Computed values

At the GGA-PBEsol level, boundary diffusion of N in fcc Ag along the Σ11 (113)[1-10] symmetric tilt boundary (remark: the same calculation in r2SCAN missed its lab check) shows an E_seg relative to the most stable bulk Ag site (negative = bound) of -0.48 eV.